DFT results

In2GaTe2Se [I4mm, tetragonal]
functional: HISS
computed electronic band gap: 0.0 eV